CoPtO2 in R-3m by r2SCAN → average volume per atom 10.2 Å^3/atom
PdSb in #221 by r²SCAN, for the best-conducting or the mean polarisation → lowest plasmon excitation energy (polarization-averaged or polarized along the best-conducting direction) 16.01 eV
NaBi2InO6 in #143 by r2SCAN → shear modulus 49 GPa, modulus of elasticity 126 GPa
CsSnIBr2 in #26 by r²SCAN+rVV10 → magnetic moment per atom 0.00 μB/atom
Ba2Pd in #166 by r2SCAN → magnetic moment per atom 0.00 μB/atom
Li5CuN2 in #47 by r2SCAN → ν_NQR(⁷Li) 0.364 MHz, ⁷Li QCC 0.728 MHz
Sc2BeZn3 in #166 by isotropic Eliashberg theory in PBEsol → Tc (isotropic Migdal–Eliashberg) 1.9 K
TlAcTe2 in #166 by r²SCAN, of the electrons alone, at long wavelengths → Δn 0.011, refractive index 2.777
2H-GaS by HSE06 → computed smallest direct gap 2.86 eV [experiment: smallest direct gap = 3.05 eV (hexagonal)]
Ba4Ti3O10 in #42 by r2SCAN → piezoelectric d coefficient for hydrostatic loading 25.7 pC/N, algebraically smallest principal piezoelectric strain constant under a polar-axis field -11.7 pC/N, maximum shear piezoelectric coefficient 151.0 pC/N, highest piezoelectric coupling k² for thickness-shear vibration 59.0 %
matlockite-type CaBrF by vdW-DF3-opt2 → average volume per atom 19.7 Å^3/atom
RbRa4BaAg2 in P4/mmm by r²SCAN+rVV10 → magnetic moment per atom 0.06 μB/atom
MgTi5As2O16 in #65 by G0W0 with the Bethe-Salpeter equation (from r²SCAN) → computed G0W0+BSE optical gap 3.15 eV, lowest zero-momentum exciton energy EX (G0W0/BSE) 3.15 eV, computed electron–hole binding energy counted in the optical gap E_opt 0.35 eV
α-GeTe by HSE06 → computed smallest direct gap 0.98 eV
Pb3ZrO6 in #146 by r2SCAN (remark: without LO-TO splitting) → highest Γ-point phonon frequency 710 cm-1
BaHg2Bi in #225 by r²SCAN+rVV10 → magnetic moment per atom 0.00 μB/atom
ordered AcHgIn0.5Ga2.5 in #115 by isotropic Eliashberg theory in PBEsol → Tc (isotropic Migdal–Eliashberg) 0.0 K
Li2BaGeO4 in #121 by evGW0 from r²SCAN → minimum direct band gap (evGW0) 7.01 eV
RuRhSb2 in #4 by r²SCAN+rVV10 → average volume per atom 17.8 Å^3/atom
NaIn2Sn in #123 by linear response in PBEsol → electron-phonon coupling strength 0.72
Li4MnZr2Br12 in #65 by r²SCAN+rVV10 → ΔEf -1.59 eV per atom
AgAsS in Pnma by r2SCAN → ΔEf -0.12 eV per atom
Rb2(NO2)Cl in #31 by the Bethe-Salpeter equation (on r²SCAN's bands) → exchange splitting between the lowest singlet and triplet excitons 1077.4 meV, BSE-calculated electron–hole binding energy of the lowest-lying spin-singlet exciton 4.660 eV
LiBrO3·H2O in #1 by rev-vdW-DF2 → ρ 2.78 g cm⁻³
K3SbSe3S in #161 by at 0 K, r²SCAN+rVV10 → max. clamped EO coefficient rij 6.48 pm/V, highest clamped EO figure of merit n³r 57.0 pm/V, clamped (n³r/ε)_max with ε along the field 7.93 pm/V
CaGa2Te4 in I422 by r2SCAN → high-frequency relative permittivity 8.97, frequency of the lowest Γ-point optical mode 51 cm-1, frequency of the highest optical mode at the Γ point (LO–TO splitting included) 236 cm-1
Ba3CaMoO7 in P2/m by r2SCAN → computed electronic band gap 1.99 eV
Ba3SnN in Pnma by r²SCAN+rVV10 → magnetic moment per atom 0.00 μB/atom
KBaAs in #216, gap: HSE06, wavelength: 589, thickness: 500 by an independent-particle absorption spectrum (r²SCAN+rVV10, shifted to HSE06's gap) → computed offset of the absorption edge above Eg 0.45 eV, refractive index at a wavelength of 589 nm 2.90, birefringence (λ = 589 nm) 0.000
Ag2CdTeI2 in #44 by r2SCAN → high-frequency dielectric constant ε∞ (r2SCAN) 5.61
ScTiCN in R3m by r2SCAN → ρ 4.56 g cm⁻³, ΔE vs. competing phases 140 meV/atom, cohesive energy per atom 6.72 eV per atom, total DOS at the Fermi energy 0.09 per eV per atom
LiMgAs in #216, start: r²SCAN by G0W0 from r²SCAN → minimum direct gap from r²SCAN-based G₀W₀ 3.09 eV, difference between the direct and fundamental band gaps (G0W0 from r2SCAN) 0.55 eV